RPBE//rev-vdW-DF2 run on the reaction CH3CH2CH* → CH3CH2C* + H* on Mo(110) finished: activation barrier from the adsorbed reactant = 0.11 eV
rev-vdW-DF2 run on elementary step CH3NHCH* + * → CH3NHC* + H* on Ru(10-11) (remark: this method missed its lab check) finished: activation barrier from the adsorbed reactant = 0.36 eV